Computed values

Task: estimate the r2SCAN+rVV10 result for the initially bare amorphous InGaZnO4 surface after substitution of 2 Cl for each of 7.7 O atoms per nm² (A = 1.16 nm² per surface cell) (remark: a rebuilt layer, which a real surface needn't reach; one patch of a glass that a learned potential made).
Answer: mean Bader charge before the modification (surface Ga bonded to 1 Cl of the added atoms) 1.95 e, mean Bader charge after the modification (surface Ga bonded to 1 Cl of the added atoms) 1.86 e, mean length of the intact back bonds to O before the modification (surface Ga bonded to 1 Cl of the added atoms) 1.863 Å and mean length of the intact back bonds to O after the modification (surface Ga bonded to 1 Cl of the added atoms) 1.866 Å

Q: What does r2SCAN+rVV10 give for F-containing a-Al2O3 after O → 2 F exchange at 2.7 O/nm² (rearranged structure) (A = 1.11 nm² per surface cell) (remark: one patch of a glass that a learned potential made)?
A: The mean Bader charge before the modification (surface Al bonded to 1 F of the added atoms) is 2.59 e, the mean Bader charge after the modification (surface Al bonded to 1 F of the added atoms) is 2.61 e, the mean length of the intact back bonds to F, O before the modification (surface Al bonded to 1 F of the added atoms) is 1.844 Å and the mean length of the intact back bonds to F, O after the modification (surface Al bonded to 1 F of the added atoms) is 1.859 Å.

Task: estimate the r2SCAN+rVV10 result for hydroxylated bixbyite Y2O3(111), with 3.1 bridging OH per nm², after adsorbing 4.1 HF per nm² (1.94 nm² cell).
Answer: mean Bader charge before the modification (surface Y bonded to 1 F of the added atoms) 2.22 e, mean Bader charge after the modification (surface Y bonded to 1 F of the added atoms) 2.25 e, mean length of the intact back bonds to O before the modification (surface Y bonded to 1 F of the added atoms) 2.306 Å and mean length of the intact back bonds to O after the modification (surface Y bonded to 1 F of the added atoms) 2.334 Å

Task: estimate the r2SCAN+rVV10 result for F adsorbed on clean Mo(100), coverage 5.1 nm⁻² (A = 0.79 nm² per surface cell) (remark: r2SCAN+rVV10's magnetism here may be an artefact).
Answer: mean Bader charge before the modification (surface Mo bonded to 1 F of the added atoms) -0.10 e, mean Bader charge after the modification (surface Mo bonded to 1 F of the added atoms) 0.26 e, mean length of the intact back bonds to Mo before the modification (surface Mo bonded to 1 F of the added atoms) 2.713 Å and mean length of the intact back bonds to Mo after the modification (surface Mo bonded to 1 F of the added atoms) 2.818 Å

Task: estimate the r2SCAN+rVV10 result for initially bare β-Si3N4(10-10), after adsorbing 4.5 HCl per nm² (1.32 nm² cell) (remark: a rebuilt layer, which a real surface needn't reach).
Answer: mean Bader charge before the modification (surface N bonded to 1 H of the added atoms) -2.28 e, mean Bader charge after the modification (surface N bonded to 1 H of the added atoms) -2.00 e, mean length of the intact back bonds to Si before the modification (surface N bonded to 1 H of the added atoms) 1.614 Å and mean length of the intact back bonds to Si after the modification (surface N bonded to 1 H of the added atoms) 1.707 Å

Task: estimate the r2SCAN+rVV10 result for pristine GaN(10-10) after adsorption of 9.1 HCl/nm² (A = 0.99 nm² per surface cell) (remark: a rebuilt layer, which a real surface needn't reach).
Answer: mean Bader charge before the modification (lifted surface Ga bonded to 4 Cl of the added atoms) 1.55 e and mean Bader charge after the modification (lifted surface Ga bonded to 4 Cl of the added atoms) 1.64 e

Task: estimate the r2SCAN+rVV10 result for N adsorbed on clean Al(111), coverage 14.5 nm⁻² (A = 0.83 nm² per surface cell) (remark: a rebuilt layer, which a real surface needn't reach).
Answer: mean Bader charge before the modification (surface Al bonded to 3 N of the added atoms) 0.01 e, mean Bader charge after the modification (surface Al bonded to 3 N of the added atoms) 2.40 e, mean length of the intact back bonds to Al before the modification (surface Al bonded to 3 N of the added atoms) 2.830 Å and mean length of the intact back bonds to Al after the modification (surface Al bonded to 3 N of the added atoms) 2.944 Å

Q: What does r2SCAN+rVV10 give for HCl-covered hydroxylated monoclinic HfO2(-111) (terminal OH 2.3 nm⁻², bridging OH 2.3 nm⁻², HCl 0.8 nm⁻²) (A = 1.31 nm² per surface cell)?
A: The mean Bader charge before the modification (surface O bonded to 1 H of the added atoms) is -1.25 e and the mean Bader charge after the modification (surface O bonded to 1 H of the added atoms) is -1.24 e.

Q: What does r2SCAN+rVV10 give for Br adsorbed on clean Cu(111), coverage 9.1 nm⁻² (A = 0.66 nm² per surface cell) (remark: a rebuilt layer, which a real surface needn't reach)?
A: The mean Bader charge before the modification (surface Cu bonded to 1 Br of the added atoms) is -0.03 e, the mean Bader charge after the modification (surface Cu bonded to 1 Br of the added atoms) is 0.15 e, the mean length of the intact back bonds to Cu before the modification (surface Cu bonded to 1 Br of the added atoms) is 2.513 Å and the mean length of the intact back bonds to Cu after the modification (surface Cu bonded to 1 Br of the added atoms) is 2.513 Å.

Q: What does r2SCAN+rVV10 give for initially bare bixbyite In2O3(111), after adsorbing 10.1 HBr per nm² (1.78 nm² cell) (remark: a rebuilt layer, which a real surface needn't reach)?
A: The mean Bader charge before the modification (surface O bonded to 1 H of the added atoms) is -1.26 e, the mean Bader charge after the modification (surface O bonded to 1 H of the added atoms) is -1.27 e, the mean length of the intact back bonds to In before the modification (surface O bonded to 1 H of the added atoms) is 2.149 Å and the mean length of the intact back bonds to In after the modification (surface O bonded to 1 H of the added atoms) is 2.200 Å.

Task: estimate the r2SCAN+rVV10 result for Br adsorbed on clean Ru(0001), coverage 7.9 nm⁻² (A = 0.76 nm² per surface cell).
Answer: mean Bader charge before the modification (surface Ru bonded to 1 Br of the added atoms) -0.06 e, mean Bader charge after the modification (surface Ru bonded to 1 Br of the added atoms) 0.13 e, mean length of the intact back bonds to Ru before the modification (surface Ru bonded to 1 Br of the added atoms) 2.656 Å and mean length of the intact back bonds to Ru after the modification (surface Ru bonded to 1 Br of the added atoms) 2.650 Å

Task: estimate the r2SCAN+rVV10 result for a rearranged form of fluorinated wurtzite ZnO(10-10), with F, after replacing 3.0 O per nm² by 2 F each (1.34 nm² cell) (remark: a rebuilt layer, which a real surface needn't reach).
Answer: mean Bader charge before the modification (surface Zn bonded to 1 F of the added atoms) 1.36 e, mean Bader charge after the modification (surface Zn bonded to 1 F of the added atoms) 1.39 e, mean length of the intact back bonds to F, O before the modification (surface Zn bonded to 1 F of the added atoms) 1.999 Å and mean length of the intact back bonds to F, O after the modification (surface Zn bonded to 1 F of the added atoms) 1.975 Å

Q: What does r2SCAN+rVV10 give for I adsorbed on clean Ag(111), coverage 1.2 nm⁻² (A = 0.86 nm² per surface cell)?
A: The mean Bader charge before the modification (surface Ag bonded to 1 I of the added atoms) is -0.02 e, the mean Bader charge after the modification (surface Ag bonded to 1 I of the added atoms) is 0.06 e, the mean length of the intact back bonds to Ag before the modification (surface Ag bonded to 1 I of the added atoms) is 2.881 Å and the mean length of the intact back bonds to Ag after the modification (surface Ag bonded to 1 I of the added atoms) is 2.901 Å.

Task: estimate the r2SCAN+rVV10 result for pristine MgO(100) after adsorption of 5.7 HF/nm² (A = 1.41 nm² per surface cell) (remark: a rebuilt layer, which a real surface needn't reach).
Answer: mean Bader charge before the modification (lifted surface O bonded to 1 H of the added atoms) -1.74 e, mean Bader charge after the modification (lifted surface O bonded to 1 H of the added atoms) -1.46 e, mean length of the intact back bonds to Mg before the modification (lifted surface O bonded to 1 H of the added atoms) 2.098 Å and mean length of the intact back bonds to Mg after the modification (lifted surface O bonded to 1 H of the added atoms) 2.018 Å

Task: estimate the r2SCAN+rVV10 result for Si(100) slab with HF uptake of 1.7 molecules per square nanometre, built from the bare p(2×2) surface with buckled dimers (A = 1.18 nm² per surface cell).
Answer: mean Bader charge before the modification (surface Si bonded to 1 F of the added atoms) 0.32 e, mean Bader charge after the modification (surface Si bonded to 1 F of the added atoms) 0.85 e, mean length of the intact back bonds to Si before the modification (surface Si bonded to 1 F of the added atoms) 2.369 Å and mean length of the intact back bonds to Si after the modification (surface Si bonded to 1 F of the added atoms) 2.375 Å

Task: estimate the r2SCAN+rVV10 result for silanol-terminated alpha-quartz SiO2 (0001) surface (9.7 geminal OH/nm²) after a HCl uptake of 5.6 molecules/nm² (A = 1.44 nm² per surface cell).
Answer: mean Bader charge before the modification (surface O bonded to 1 H of the added atoms) -1.47 e and mean Bader charge after the modification (surface O bonded to 1 H of the added atoms) -1.42 e